ωB97X-D3(BJ) run on reactant complex of the gas-phase protolysis Ti(N(CH3)2)2Cl2 + HCOOH → Ti(N(CH3)2)(HCOO)Cl2 + HN(CH3)2, singlet finished: r(Ti–N) of the scissile bond = 1.84 Å, titanium-nitrogen bond order from Mayer analysis for the bond that the reaction breaks = 1.19, r(H–O) of the scissile bond = 0.99 Å, hydrogen-oxygen bond order from Mayer analysis for the bond that the reaction breaks = 0.88, distance between the Ti and O atoms that become bonded in the reaction = 2.40 Å, Mayer bond order (MBO) of the Ti–O bond created during the reaction = 0.22
B3LYP-D4/C-PCM run on third transition state in the aqueous cleavage of the Ti-N bond of Ti(NH2)3-NHTi(NH2)3 (a cluster model of a nitrogen-rich nitride of Ti) by HO2⁻ (keeping its O-O bond), 3 further explicit waters, etchant at 1 mol/L, a path on which the metal first binds the new group; at this point: H transfer finished: distance between the central Ti and the leaving N = 2.136 Å, magnitude of the unstable-mode frequency = 865 cm⁻¹
ωB97X-D3(BJ) run on gas-phase protolysis Ti(N(CH3)2)4 + (CH3)2NNH2 → Ti(CH3N(CH3)NH)(N(CH3)2)3 + HN(CH3)2 finished: d(Ti–N) of the new bond in the first product = 1.92 Å, MBO of the newly formed Ti–N bond in product 1 = 1.02, Hirshfeld charge of Ti in the first product = 0.48 e, r_H–N (new bond in product 2) = 1.01 Å, Mayer bond index for the H-N bond formed in the second product = 0.98
ωB97X-D3(BJ) run on gas-phase ligand metathesis Ti(N(CH3)2)4 + BCl3 ⟶ Ti(N(CH3)2)3Cl + BCl2N(CH3)2 finished: Ti–N interatomic distance for the bond that reacts in the first reactant = 1.90 Å, first-reactant Mayer bond order for the Ti–N bond that undergoes reaction = 0.96, Hirshfeld partial charge on the Ti atom of the first reactant = 0.51 e, reacting B-Cl bond distance in reactant 2 = 1.74 Å, MBO of the reacting B–Cl bond in reactant 2 = 1.33, Hirshfeld atomic charge q(B) in the second reactant = 0.16 e